Calculated properties

- ZnSi$_3$P$_2$ (Imm2): DFT (r2SCAN) ΔE$_f$ -0.08 eV per atom
- mercury indium selenide (P$\bar{4}$m2): HSE06+D3 ΔE$_f$ -0.43 eV per atom
- NiCuAl$_2$Si$_2$ (I$\bar{4}$2d): DFT (r2SCAN) ΔE$_f$ -0.34 eV per atom
- antifluorite K2PtCl6 (Fm-3m): DFT (r2SCAN) ΔE$_f$ -1.46 eV per atom; vs measured: formation enthalpy -1259 kJ/mol (298.15 K)
- Rb$_2$CaSnF$_6$ (Fm$\bar{3}$m): DFT (r2SCAN) ΔE$_f$ -3.12 eV per atom
- CaAgSb (P6$_3$mc): DFT (r2SCAN) ΔE$_f$ -0.80 eV per atom
- monoclinic LaY2IrCl3 (P21/m): DFT (r2SCAN) ΔE$_f$ -1.86 eV per atom
- RbBiO3 (Pm-3m): DFT (r2SCAN) ΔE$_f$ -1.16 eV per atom